Calculated properties

amorphous InGaZnO4 of low density (5.24 g/cm³), Zn atom (bonded to 4 O; 3.40 Å from the defect) (the lower in shift of 2 such) at interstitial H (charge -1; as a hydroxyl; nearest metals Zn at 2.4 Å, Zn at 2.4 Å, Ga at 2.7 Å, In at 3.0 Å and Zn at 3.4 Å) by DFT-r2SCAN (remark: not checked against measurements; a learned potential made the glass; metals trap two of the electrons, and in HSE06 such forms are almost never as stable as charge +1; includes a lasting rearrangement of the glass; without the cell's charged background, about 0.2 eV higher per unit of positive charge; with the core hole its sign may differ) -> initial-state Zn 1s binding-energy shift (relative to its element's mean in the defect-free film) -0.29 eV, initial-state Zn 1s binding-energy shift (relative to the same atom without the defect) -0.21 eV